According to GGA-PBEsol, monoclinic MgCdZn₈Se₁₀ in Pm has an E_form of -0.69 eV atom⁻¹.
At the GGA-PBE level, rhombohedral Li₂NbBiO₆ in R3̄ shows a bulk modulus K of 119 GPa.
According to GGA-PBEsol, the (112̄0) surface of trigonal Zn₂SeTe in P3m1 (8.3 Å film) has a mean NN distance of 2.445 angstrom, a vertical distance between the film's topmost and bottommost nuclei of 6.957 angstrom and a minimum nearest-neighbour distance of 2.369 angstrom.
At the r2SCAN+rVV10 level, CoPd in R-3m shows a total magnetic moment per atom of 1.12 μB/atom. In experiments on CoPd (Fm-3m), the saturation moment per atom is 1.16 μB (extrapolated to 0 K and infinite field, magnetic induction).
At the DFT-LDA level, the (112̄0) surface of trigonal MgCdS₂ in P3m1 (8.2 Å film) shows an electron affinity χ of 4.13 eV.
At the HSE06@PBE level, the (0001) surface of rhombohedral Y₂O₃ in R3̄c (14.9 Å film) shows a calculated minimum direct band gap of 3.840 eV. In experiments on bulk Y2O3 (Ia-3), the band gap is 5.6 eV (approximate).
At the PBE+D3 level, the (112̄0) surface of hexagonal NaGeN in P6₃mc (4.7 Å film) (remark: doubtful: it includes the strain energy of another functional's geometry) shows a surface formation energy of 0.90 J m-2.
At the GGA-PBEsol level, trigonal GeSe₂ in P3₁21 (remark: doubtful) shows a relative permittivity εr (electronic contribution, averaged over directions) of 11.25 and a n_avg (long-wavelength limit, mean over directions) of 3.353. As measured, GeSe2 (phase not stated) has a refractive index of 2.83 (at 589 nm, middle principal value).
At the PET-MAD-S 1.6 (machine-learned potential) level, the neutral Nb vacancy in hexagonal ZrNbN₂ in P6̄m2 (36-atom cell, from the pure elements) shows a defect formation energy of 3.25 eV.
At the GGA-PBEsol level, an Al-for-Si substitution in orthorhombic tridymite (SiO₂) in C222₁ (1 in 12) shows a substitution energy E_sub of 2.64 eV.
At the SevenNet-0 (machine-learned potential) level, the (112̄0) surface of rhombohedral AuAg in R3̄m (8.8 Å film) shows a surface formation energy of 0.87 J m-2.
According to revTPSS, a neutral H interstitial in delafossite CuScO2 in R-3m (28-atom cell, from the pure elements) (remark: doubtful: it includes the strain energy of another functional's geometry) has a defect formation energy of 0.90 eV.